Calculated properties

[PET-OMat-S (machine-learned potential)] Fe2Pt7 (P-62m): shear modulus (Hill average) = 61.28 GPa, Young's modulus (Hill average) = 167.8 GPa, elastic constant C11 = 319.0 GPa, elastic constant C12 = 190.7 GPa, elastic constant C13 = 137.1 GPa, elastic constant C33 = 352.6 GPa
[rev-vdW-DF2] 1T-HfS2 (P-3m1): shear modulus (Hill average) = 27.59 GPa, Young's modulus (Hill average) = 66.93 GPa, elastic constant C11 = 144.9 GPa, elastic constant C12 = 27.07 GPa, elastic constant C13 = 8.55 GPa